DFT results

* tetragonal FrH$_{4}$Rb$_{3}$ (space group No. 139): r²SCAN+rVV10 E$_{f}$ -0.25 eV/atom
* triclinic FeO$_{13}$Te$_{6}$ (space group No. 2): r²SCAN+U 3d-projected electron count per Fe site in the occupied bands 6.1, iron 3d band centre (filled states only, valence band top at zero) -3.26 eV, 5s-projected electron count per Te site in the occupied bands 1.4, tellurium 5s band centre (filled states only, valence band top at zero) -9.58 eV, 5p-projected electron count per Te site in the occupied bands 1.9, tellurium 5p band centre (filled states only, valence band top at zero) -5.73 eV
* triclinic C$_{22}$H$_{38}$F$_{6}$MnN$_{8}$O$_{4}$P (space group No. 2): r²SCAN+rVV10 density-of-states mass of conduction electrons 7.0 m_e, effective density of states in the conduction band at 300 K 4.6e+20 per cm³, energy separation to the next conduction band of the same spin 0.83 eV, energy separation to the opposite-spin conduction band minimum 0.31 eV, hole effective mass m$_{h}$* 46 m_e, hole DOS effective mass 9.1 m_e
* tetragonal GaIn$_{4}$Rh$_{5}$ (space group No. 123): r2SCAN average interband ε₂ between 800 and 2500 nm 25